First-principles data

Cobalt substituting for lanthanum in hexagonal La₂O₃ (charge -2, spin 1, about C1 symmetry, nucleus: La with 7 O at 2.36 to 2.80 Å, 4.02 Å from the atom with the most spin, mean of 2 alike) was studied in DFT-HSE06 (remark: hardly checked against measurements for such a metal; the isotropic part lacks core polarization), where its lanthanum-139 principal hyperfine constant closest to zero equals 2.88 MHz, its ¹³⁹La A-tensor principal component (intermediate in magnitude) equals 3.05 MHz and its ¹³⁹La A-tensor principal component (largest in magnitude) equals 4.24 MHz.